{"formula": "zinc-blende gallium arsenide", "sg": "F-43m", "case": "platinum replacing gallium (PtGa), charge 0, spin 3/2, about Td symmetry, nucleus: Pt with 4 As at 2.44 Å, part of the defect and with the most spin", "xc": "HSE06", "remark": "transition-metal guests' couplings missed their lab check; the ground state is unsure; much of the isotropic part may be the PAW potential's error; the orbital term is left out, and may be large", "¹⁹⁵Pt principal hyperfine coupling constant (smallest in magnitude) [MHz]": -479, "¹⁹⁵Pt hyperfine A-tensor eigenvalue of intermediate magnitude [MHz]": -479, "largest-magnitude principal value of the ¹⁹⁵Pt hyperfine tensor [MHz]": -479, "core-polarisation contribution to the ¹⁹⁵Pt Fermi-contact hyperfine constant [MHz]": -434}